DFT results

We ran LDA (VWN) on an orthorhombic Au2AgSn(010) slab (space group No. 63) (10.2 Å thick) (remark: doubtful) and found that its electronic DOS in a window of about ±0.2 eV centered on the Fermi energy is 0.383 states/eV per atom.
We ran DFT-PBEsol on a hexagonal hafnium(III) nitride(11-20) slab (space group No. 186) (3.5 Å thick) and found that its electronic DOS in a window of about ±0.2 eV centered on the Fermi energy is 0.478 states/eV per atom.
When monoclinic TiSnS2Se2 (space group No. 12) is calculated with DFT-r2SCAN, the electronic DOS in a window of about ±0.2 eV centered on the Fermi energy is 0.218 states/eV per atom.
When a Heusler MnCo2Si(110) slab (space group No. 225) (5.9 Å thick) is calculated with DFT-PBEsol, the electronic DOS in a window of about ±0.2 eV centered on the Fermi energy is 0.843 states/eV per atom, the spin polarization near the Fermi level is 12.17 % and the maximum atom-resolved spin moment is 3.315 Bohr magnetons.
We ran WC on a (10-10)-oriented film of strontium (about 11 Å thick, with lead in place of the outermost strontium) (remark: doubtful: the average over energy may be far from the value at the Fermi level itself, and can even change the other way) and found that its electronic DOS in a window of about ±0.2 eV centered on the Fermi energy is 1.105 states/eV per atom.
When tetragonal Fe2CoAl (space group No. 123) is calculated with DFT-PBEsol, the electronic DOS in a window of about ±0.2 eV centered on the Fermi energy is 0.929 states/eV per atom, the Fermi-surface average of v_F is 2.441 10⁵ m/s, the spin polarization near the Fermi level is -58.58 %, the G_Hill is 61.85 GPa, the VRH Young's modulus is 166.7 GPa and the single-crystal elastic constant C11 is 264.8 GPa.
When a monoclinic AuAl(100) slab (space group No. 11) (12.8 Å thick) is calculated with DFT-PBE, the electronic DOS in a window of about ±0.2 eV centered on the Fermi energy is 0.273 states/eV per atom.
When the (001) surface of BaSn (space group Cmcm) (14.2 Å film) is calculated with AM05 (remark: doubtful), the electronic DOS in a window of about ±0.2 eV centered on the Fermi energy is 0.503 states/eV per atom.
We ran DFT-PBEsol on a monoclinic ordered Ta0.5Nb0.5Al3(010) slab (space group No. 12) (9.6 Å thick) and found that its electronic DOS in a window of about ±0.2 eV centered on the Fermi energy is 0.447 states/eV per atom.
We ran DFT (LDA) on an alpha-tungsten silicide(101) slab (6.0 Å thick) and found that its electronic DOS in a window of about ±0.2 eV centered on the Fermi energy is 0.662 states/eV per atom.
When tetragonal ScAuGe (space group No. 129) is calculated with DFT-PBE (remark: doubtful), the electronic DOS in a window of about ±0.2 eV centered on the Fermi energy is 0.387 states/eV per atom.
We ran DFT-PBEsol on a bcc gold(110) slab (6.9 Å thick) (remark: doubtful) and found that its electronic DOS in a window of about ±0.2 eV centered on the Fermi energy is 0.309 states/eV per atom.